Computed values

Formula & Space group & Case & Theory & Remark & Result \\
\hline
YRh2Zn3 & P6/mmm & - & WC & - & D(E) averaged from about 0.2 eV below to about 0.2 eV above E_F 0.582 states/eV per atom \\
Ru2CoAl4 & R-3m, no. 166 & - & BLYP & - & D(E) averaged from about 0.2 eV below to about 0.2 eV above E_F 0.498 states/eV per atom \\
Ti4ZnCoN2 & Amm2 & +1.2% biaxial strain in the (010) plane & r²SCAN & - & D(E) averaged from about 0.2 eV below to about 0.2 eV above E_F 0.582 states/eV per atom; elastic strain energy 4.496 meV per atom; direction-averaged in-plane stress σ_ip (positive for tension) 4.886 GPa \\
Pt3Mg2Cu & P-3m1, no. 164 & - & HSEsol & - & D(E) averaged from about 0.2 eV below to about 0.2 eV above E_F 0.360 states/eV per atom \\
aluminium diboride & P6/mmm, no. 191 & +1% uniaxial strain along [0001] & HSE06 & - & D(E) averaged from about 0.2 eV below to about 0.2 eV above E_F 0.110 states/eV per atom; elastic strain energy 0.954 meV per atom; axial stress under uniaxial loading (tensile positive) 3.624 GPa \\
WRu2 & P63/mmc, no. 194 & - & GGA-PBEsol & - & D(E) averaged from about 0.2 eV below to about 0.2 eV above E_F 0.901 states/eV per atom; directionally averaged bare plasma frequency 6.630 eV; ω_p (basal plane) 6.834 eV; c-axis Drude plasma frequency 6.202 eV; ⟨ρλ⟩ (orientational average) 6.123 10⁻¹⁶ Ω m²; bulk resistivity × MFP, basal plane 5.816 10⁻¹⁶ Ω m² \\
VMo & Cmmm, no. 65 & on the lattice of VAl & GGA-PBEsol & - & D(E) averaged from about 0.2 eV below to about 0.2 eV above E_F 0.950 states/eV per atom; mean magnitude of the group velocity on the Fermi surface 4.983 10⁵ m/s \\
Ni2AuIn & P4/mmm, no. 123 & on the lattice of Pd2AuIn & r²SCAN & - & D(E) averaged from about 0.2 eV below to about 0.2 eV above E_F 0.447 states/eV per atom; maximum site-projected spin moment 0.000 Bohr magnetons; directionally averaged bare plasma frequency 2.947 eV; ω_p (basal plane) 2.635 eV; c-axis Drude plasma frequency 3.490 eV; ⟨ρλ⟩ (orientational average) 28.05 10⁻¹⁶ Ω m² \\
WMo2 & Cmme, no. 67 & - & r²SCAN & - & D(E) averaged from about 0.2 eV below to about 0.2 eV above E_F 0.522 states/eV per atom; directionally averaged bare plasma frequency 7.762 eV; ⟨ρλ⟩ (orientational average) 7.332 10⁻¹⁶ Ω m² \\
Rb2AlF6 & P-3m1, no. 164 & on the lattice of K2AlF6 & GGA-PBEsol & - & D(E) averaged from about 0.2 eV below to about 0.2 eV above E_F 1.529 states/eV per atom \\
SrCuSbF & P4/nmm, no. 129 & - & LDA & - & D(E) averaged from about 0.2 eV below to about 0.2 eV above E_F 0.265 states/eV per atom \\
YPt3P & P4mm, no. 99 & -2% biaxial strain in the (001) plane & r2SCAN+SOC & - & D(E) averaged from about 0.2 eV below to about 0.2 eV above E_F 0.388 states/eV per atom; elastic strain energy 13.40 meV per atom; direction-averaged in-plane stress σ_ip (positive for tension) -6.531 GPa \\
Ti5Mo & P-3m1, no. 164 & - & HSEsol+SOC & - & D(E) averaged from about 0.2 eV below to about 0.2 eV above E_F 1.113 states/eV per atom \\
Cr2Pt3 & I4/mmm, no. 139 & - & HSE06 & doubtful: it relaxed to a cell whose proportions differ from the given one's by over 8% & D(E) averaged from about 0.2 eV below to about 0.2 eV above E_F 0.569 states/eV per atom; spin polarisation of the electronic states near the Fermi level 48.60 %; maximum site-projected spin moment 3.496 Bohr magnetons \\
ZrCoPtZn & F-43m & on the lattice of ZrCoNiZn & LDA & - & D(E) averaged from about 0.2 eV below to about 0.2 eV above E_F 0.774 states/eV per atom; mean magnitude of the group velocity on the Fermi surface 3.428 10⁵ m/s; spin polarisation of the electronic states near the Fermi level -5.02 %; maximum site-projected spin moment 0.262 Bohr magnetons \\
ZrPt2S2Te4 & P3m1, no. 156 & at 1 GPa & M06-SX & - & D(E) averaged from about 0.2 eV below to about 0.2 eV above E_F 0.160 states/eV per atom \\
Ir2CoAl4 & R-3m, no. 166 & - & HSE06 & - & D(E) averaged from about 0.2 eV below to about 0.2 eV above E_F 0.407 states/eV per atom \\
VNi3 & I4/mmm, no. 139 & on the lattice of TaNi3 & OFR2 & doubtful: the average over energy may be far from the value at the Fermi level itself, and can even change the other way & D(E) averaged from about 0.2 eV below to about 0.2 eV above E_F 0.744 states/eV per atom \\
Ca2Pt3Si & R-3m, no. 166 & - & HSE06 & - & D(E) averaged from about 0.2 eV below to about 0.2 eV above E_F 0.271 states/eV per atom; modulus of rigidity (Hill average) 53.34 GPa; E_VRH 140.9 GPa; elastic constant C11 235.4 GPa; elastic constant C12 79.10 GPa; elastic constant C13 77.84 GPa \\
CaP2 & P21/m, no. 11 & on the lattice of CaAs2 & MS0 & - & D(E) averaged from about 0.2 eV below to about 0.2 eV above E_F 0.231 states/eV per atom \\
Nb2Pd & I4/mcm, no. 140 & -2.4% biaxial strain in the (001) plane, other dimensions held & MS2 & - & D(E) averaged from about 0.2 eV below to about 0.2 eV above E_F 1.073 states/eV per atom \\
LaAgAl6 & P4/mmm & - & GGA-PBEsol & - & D(E) averaged from about 0.2 eV below to about 0.2 eV above E_F 0.285 states/eV per atom \\
Ni2PdZn3 & P4/mmm, no. 123 & on the lattice of Rh2PdZn3 & r²SCAN & - & D(E) averaged from about 0.2 eV below to about 0.2 eV above E_F 0.526 states/eV per atom; directionally averaged bare plasma frequency 5.597 eV; ω_p (basal plane) 5.786 eV; c-axis Drude plasma frequency 5.200 eV; ⟨ρλ⟩ (orientational average) 9.155 10⁻¹⁶ Ω m²; bulk resistivity × MFP, basal plane 8.747 10⁻¹⁶ Ω m² \\
Ti3Mg2 & R-3m, no. 166 & -2.4% biaxial strain in the (0001) plane, other dimensions held & LDA+SOC & - & D(E) averaged from about 0.2 eV below to about 0.2 eV above E_F 1.524 states/eV per atom; maximum site-projected spin moment 0.586 Bohr magnetons; magnitude of the largest atomic orbital magnetic moment 0.012 Bohr magnetons \\
ZrCuSn & P63mc, no. 186 & - & r²SCAN & - & D(E) averaged from about 0.2 eV below to about 0.2 eV above E_F 0.349 states/eV per atom; directionally averaged bare plasma frequency 2.856 eV; ω_p (basal plane) 1.816 eV; c-axis Drude plasma frequency 4.228 eV; ⟨ρλ⟩ (orientational average) 24.73 10⁻¹⁶ Ω m²; bulk resistivity × MFP, basal plane 57.60 10⁻¹⁶ Ω m² \\
ReMoS4 & Amm2, no. 38 & - & LDA (VWN) & - & D(E) averaged from about 0.2 eV below to about 0.2 eV above E_F 0.523 states/eV per atom \\
RhCu2Al & I4/mmm & - & r2SCAN+rVV10 & - & D(E) averaged from about 0.2 eV below to about 0.2 eV above E_F 0.455 states/eV per atom; mean magnitude of the group velocity on the Fermi surface 6.085 10⁵ m/s \\
NiAu & P4/nmm, no. 129 & at 6 GPa & GGA-PBEsol & - & D(E) averaged from about 0.2 eV below to about 0.2 eV above E_F 1.011 states/eV per atom; mean magnitude of the group velocity on the Fermi surface 2.412 10⁵ m/s; spin polarisation of the electronic states near the Fermi level -59.40 %; maximum site-projected spin moment 0.467 Bohr magnetons \\
Li2Pb2PSb & R3m, no. 160 & - & AM05 & - & D(E) averaged from about 0.2 eV below to about 0.2 eV above E_F 0.181 states/eV per atom \\
MoNbAl2 & P4/mmm & on the lattice of TiNbAl2 & MS1 & - & D(E) averaged from about 0.2 eV below to about 0.2 eV above E_F 0.670 states/eV per atom \\
TiHfS4 & P-6m2 & - & LDA & - & D(E) averaged from about 0.2 eV below to about 0.2 eV above E_F 0.399 states/eV per atom \\
Lu2ZnC & P63/mmc, no. 194 & - & r2SCAN+SOC & - & D(E) averaged from about 0.2 eV below to about 0.2 eV above E_F 0.888 states/eV per atom \\